compound & space group & functional & magnetization M [μ_B/atom] \\
\hline
intermetallic CaNiIn$_4$ & Cmcm, no. 63 & r²SCAN & 0.0 \\
intermetallic PdSnBi & F$\bar{4}$3m, no. 216 & r²SCAN & 0.0 \\